- amorphous In-Ga-Zn-O (In:Ga:Zn = 1:3:6), Zn atom (bonded to 4 O; 2.90 Å from the defect) at an O vacancy holding one H (charge +1; as H on metal; the missing O was bonded to 4 Zn; nearest metals Zn at 2.0 Å, Zn at 2.0 Å, Zn at 2.9 Å, Zn at 2.9 Å and Zn at 3.3 Å): DFT-r2SCAN (remark: not checked against measurements; a learned potential made the glass; without the cell's charged background, about 0.2 eV higher per unit of positive charge; with the core hole its sign may differ) Zn 1s binding energy shift in the initial-state approximation, relative to the Zn mean in the pristine film 0.76 eV, initial-state chemical shift of the Zn 1s XPS binding energy from the same atom's defect-free value 0.44 eV
- SiO2 on Si0.5Ge0.5(001) strained to Si, interstitial H (charge -1; 2.0 Å into the amorphous SiO2 from the interface; nearest its centre are H at 0.0 Å, Si at 1.5 Å and O at 2.4 Å) in a stack: PBEsol on HSE06 geometries (remark: atoms' shifts narrowly missed their lab check; one small model of the interface; the alloy is an ordered stand-in) defect-induced initial-state Si 2p core-level shift for one atom 1.5 Å from the defect center -0.83 eV, defect-induced initial-state O 1s core-level shift for one atom 2.4 Å from the defect center -0.75 eV, initial-state ΔBE(O 1s) due to the defect (single atom, lower ΔBE of 2 site types 2.5 Å from defect center) -0.47 eV, initial-state contribution to the defect-induced O 1s binding-energy shift ΔE$_B$ of an individual atom 2.5 Å from the defect center (algebraically higher of 2 distinct shifts at that distance) -0.41 eV, defect-induced initial-state Si 2p core-level shift for one atom 2.6 Å from the defect center -0.47 eV, initial-state ΔBE(O 1s) due to the defect (single atom, lower ΔBE of 2 site types 2.6 Å from defect center) -0.38 eV
- a single Al adatom on Ag(110): r2SCAN+rVV10 (remark: this method missed its lab check on metal adatoms) atomic adsorption energy with respect to the isolated atom (negative means binding) -3.492 eV
- Br-doped wurtzite CdSe (P6₃mc) with 6.25% of the Se sites replaced by Br (1.1×10²¹ cm⁻³), neutral dopants in a periodic supercell, lattice constants fixed at the undoped r2SCAN+rVV10 values, without SOC: HSE06 on r2SCAN geometries (remark: not checked against measurements) band velocity at E$_F$ normalised to the undoped value after correction for band folding by the dopant array 1.01, spectral weight of the unfolded band at the Fermi surface 96 %, Br-projected weight of the band at E$_F$ 3.8 %, host band weight on the substitution site before doping (at the Fermi surface) 3.4 %
- an O vacancy with added S near the interface of amorphous HfO2 on amorphous In3GaZn2O8, 0.1 Å into the amorphous HfO2 from interface 1: TASK (remark: one site in one model; one charge is only metastable; the glass itself may hold the carrier; the defect moves or rebonds away from this site; includes a wider rearrangement of the stack; its depth differs with its charge; the same calculation in HSE06 missed its lab check) defect level (+5/+4) above E$_V$ of a-In$_3$GaZn$_2$O$_8$ -0.33 eV
- Si(111), with one H on each top Si atom, etch step (*Si)2SiF2 + HF(g) + HF(g) → (*Si)SiF3 + *SiH + HF(g) (HF breaking the Si-Si back bond, with a second HF as the proton's relay; once the site has reacted with 1 HF), 1.15 nm² cell: r2SCAN+rVV10 (remark: the relay never takes the proton) ZPVE correction to the activation barrier from the adsorbed state -0.15 eV, zero-point contribution to the energy of the transition state above the separated reactants 0.00 eV
- a-Ga-Zn-O (cation ratio Ga:Zn = 1:1), O atom (neighbours Ga at 1.83 Å (which has 4 O), Zn at 1.91 Å (4 O), Zn at 1.94 Å (3 O); 3.03 Å from the defect) at an O vacancy (charge 0; the missing O was bonded to 1 Ga and 2 Zn; nearest metals Ga at 1.5 Å, Zn at 1.6 Å, Zn at 1.8 Å, Zn at 2.9 Å and Zn at 3.8 Å): LAK on r2SCAN geometries (remark: such values missed their lab check; a learned potential made the glass) ¹⁷O quadrupolar coupling constant C_Q 5.03 MHz, EFG asymmetry parameter η 0.80
- bare Ru(10$\bar{1}$0) substrate, ordered monolayer of the amine C6H7N (R-NH2 → RNH2*, R = phenyl), 3.49 × 10¹⁴ molecules/cm², 2 per cell: BEEF-vdW on rev-vdW-DF2 geometries (remark: not checked against measurements) work function of the surface without the monolayer 4.96 eV